Simulation summary

## clean Si0.5Ge0.5(001)-(2×1) with ain-plane = a_Si (ε = −2.0%), reaction GeH4(g) → GeH3* + H* (dissociative adsorption) at the two atoms of one dimer (bare Si and bare Si), 2.36 nm² supercell
transition-state theory on rev-vdW-DF2//r²SCAN+rVV10 results
remark: r2SCAN+rVV10 missed its lab check on barriers; one random arrangement of the alloy
common logarithm of the barrier-crossing frequency per free site, in s⁻¹, from the gas at 1 Torr and 400 °C: 1.7
common logarithm of the barrier-crossing frequency per free site, in s⁻¹, from the gas at 1 Torr and 600 °C: 2.0
common logarithm of the barrier-crossing frequency per free site, in s⁻¹, from the gas at 1 Torr and 800 °C: 2.3
common logarithm of the barrier-crossing frequency per free site, in s⁻¹, from the gas at 1 Torr and 1000 °C: 2.5
lg(k/s⁻¹), adsorbed state → TS, at 400 °C: 8.4
lg(k/s⁻¹), adsorbed state → TS, at 600 °C: 9.3

## gaseous BOF, name: fluorooxoboron
B2GP-PLYP-D3(BJ)//ωB97X-D3(BJ) results
remark: not checked against measurements; the ion is at best metastable
electron affinity (adiabatic): -0.12 eV
E(neutral) − E(anion) at the anion's equilibrium geometry: 1.11 eV

## Zn and Zr co-doped wurtzite GaN (16.7% and 16.7% of cation sites, respectively), cell and ions relaxed to zero stress, single Ga32Zn8Zr8N48 SQS cell
r²SCAN+rVV10 results
remark: not checked against measurements
cell length a: 3.267 Å
c-axis length: 5.213 Å

## the gas-phase dissociative electron attachment e⁻ + IrOCl2 → IrCl2⁻ + O
r²SCAN-D4//ωB97X-D3(BJ) results
remark: not checked against measurements
thermochemical reaction threshold ΔE(0 K): 1.77 eV

## gas-phase reaction Sc(dmap)3 → Sc(dmap)2 + dmap, dmap: 1-dimethylamino-2-propoxo
a collision-limit estimate on PBE0-D3(BJ) results
remark: not checked against measurements; the functionals disagree widely
log₁₀ of the upper-bound high-pressure-limit rate coefficient in s⁻¹ at 200 °C: -31.3
log₁₀ of the upper-bound high-pressure-limit rate coefficient in s⁻¹ at 300 °C: -22.0
log₁₀ of the upper-bound high-pressure-limit rate coefficient in s⁻¹ at 400 °C: -15.5

## reduced-density amorphous InGaZnO4 (ρ = 4.75 g cm⁻³), O atom (bonded to 1 In, 1 Ga and 1 Zn; 2.79 Å from the defect) at an O vacancy (charge +2; the missing O was bonded to 1 In, 1 Ga and 1 Zn; nearest metals In at 2.3 Å, Zn at 2.4 Å, Ga at 2.7 Å, Zn at 2.9 Å and Zn at 3.5 Å)
DFT (r2SCAN) results
remark: not checked against measurements; a learned potential made the glass; includes a lasting rearrangement of the glass; without the cell's charged background, about 0.2 eV higher per unit of positive charge; with the core hole its sign may differ
O 1s XPS binding energy shift (initial-state approximation) referenced to the mean of all O sites in the defect-free film: 0.34 eV
O 1s binding energy shift without final-state effects, relative to the same atom in the absence of the defect: 0.38 eV

## gas-phase dissociation SiMe2Ph⁺ → SiMePh + CH3⁺
ωB97M-V//ωB97X-D3(BJ) results
remark: not checked against measurements
dissociation energy (T = 0 K): 6.52 eV

## gaseous MoCl(CO)5⁺, triplet, cation of: pentacarbonylchloromolybdenum
ωB97X-D3(BJ) results
Hirshfeld partial charge on molybdenum: 0.41 e
Hirshfeld partial charge on chlorine: -0.11 e
lowest Hirshfeld charge on any carbonyl ligand: 0.13 e
max. signed Hirshfeld charge on one CO ligand: 0.17 e
Hirshfeld spin population on the Mo atom: 1.27
Hirshfeld spin population on the Cl atom: 0.32

## gas-phase oxidative addition NbCp(CO)3 + SiH4 → NbH(SiH3)Cp(CO)3
transition-state theory with Eckart tunneling on ωB97M-V//ωB97X-D3(BJ) results
remark: this method missed its lab check on rates; in ωB97M-V at 300 °C it's limited by collisions, so only an upper bound; overstated, as the saddle lies below the reactants; may be far slower at low pressure
log10 of the high-pressure-limit rate constant (cm³ molecule⁻¹ s⁻¹) at 100 °C: -9.4
log10 of the high-pressure-limit rate constant (cm³ molecule⁻¹ s⁻¹) at 200 °C: -9.3
log10 of the high-pressure-limit rate constant (cm³ molecule⁻¹ s⁻¹) at 300 °C: -9.3
log10 of the high-pressure-limit rate constant (cm³ molecule⁻¹ s⁻¹) at 400 °C: -9.3

## adsorbed SO2 on unpassivated Si(100) with a p(2×2) buckled-dimer reconstruction, non-dissociative adsorption, θ = 0.85 nm⁻²
r²SCAN+rVV10 results
net Bader charge of the adsorbate: -1.62 e
shift in the local vacuum level above the surface upon adsorption: 0.15 eV

## amorphous SiO2 with 4.1 OH per nm², reaction O-H* + O-SiMe2(NMe2)* → (O)2SiMe2* + HNMe2 (later ligand exchange; following O-H* + SiMe2(NMe2)2 → O-SiMe2(NMe2)* + HNMe2; the grafted Si is bonded to one O of the surface), 1.45 nm² cell
r²SCAN+rVV10 results
remark: one patch of a glass that a learned potential made
Si-O bond length of the newly formed bond in the product: 1.68 Å

## an isolated pair of neutral Fe and Co atoms, lowest electronic state found, classical scattering by the repulsive part of the potential, by centre-of-mass energy
scalar-relativistic r²SCAN results
remark: not checked against measurements
momentum-transfer cross section at 100 eV: 2.96 Å²
momentum-transfer cross section at 300 eV: 1.88 Å²
momentum-transfer cross section at 1000 eV: 1.03 Å²
momentum-transfer cross section at 3000 eV: 0.550 Å²

## hydroxylated (0001) surface of α-Al2O3 with a bridging OH density of 15.3 nm⁻², reaction O-SiMe3* + TiCl4 → O-TiCl3* + SiMe3Cl (inhibitor's displacement; following O-H* + SiMe3(NMe2) → O-SiMe3* + HNMe2; the grafted Si is bonded to one O of the surface), 1.37 nm² supercell
RPBE//r²SCAN+rVV10 results
remark: not checked against measurements; other bonds change too
activation barrier relative to the adsorbed state: 0.36 eV
TS energy vs. separated reactants: 0.65 eV
ΔE‡_rev (adsorbed products): 1.09 eV
Ea,overall incl. desorption (largest energy increase from any state to a later one): 0.65 eV

## polar o-HfO2 with 3.12% of the cations replaced by Te, cell and ions relaxed to zero stress, single Hf31TeO64 SQS cell
DFT (r2SCAN) results
remark: not checked against measurements
Hill bulk modulus, BH: 217 GPa
Hill shear modulus, GH: 116 GPa

## Gd-doped wurtzite AlN with Gd on 33.3% of cation sites, (0001) film, in-plane biaxial strain -2%, a single quasi-random Al32Gd16N48 configuration
DFT (r2SCAN) results
remark: the same calculation in r2SCAN+rVV10 missed its lab check
high-frequency dielectric constant perpendicular to the c axis: 5.42
ε∞ (E ∥ c): 5.47

## amorphous InGaZnO4 with one added Pb atom, averaged over the lowest-energy site in each cell
DD-PBE0 on r²SCAN geometries results
remark: not checked against measurements; a learned potential made the glass
transition level (4+/2+) above Ev: 1.24 eV